Calculated properties

r2SCAN+rVV10 predicts that amorphous C65B28H7 at 1.862 g/cm³ (remark: a learned potential made the glass; this method failed its lab check; its conductivities tend to be low) has a κAF(600 K) of 2.16 W m-1 K-1.

r2SCAN+rVV10 gives amorphous Te₀.₇₃As₀.₁₆Ge₀.₁₁ (remark: a learned potential made the glass; this method failed its lab check; its conductivities tend to be low) a κAF(100 K) of 0.124 W m-1 K-1, a κAF(150 K) of 0.128 W m-1 K-1, a κAF(200 K) of 0.129 W m-1 K-1, a κAF(250 K) of 0.130 W m-1 K-1, a κAF(400 K) of 0.131 W m-1 K-1 and a κAF(500 K) of 0.131 W m-1 K-1.

r2SCAN+rVV10 gives amorphous Zr₀.₆₆Si₀.₁₅Al₀.₁Ti₀.₀₉O₁.₉₅ (remark: a learned potential made the glass; this method failed its lab check; its conductivities tend to be low) a κAF(600 K) of 1.13 W m-1 K-1.

r2SCAN+rVV10 gives amorphous Nb58Si35Ti7 oxide (remark: a learned potential made the glass; this method failed its lab check; its conductivities tend to be low) a κAF(600 K) of 0.858 W m-1 K-1.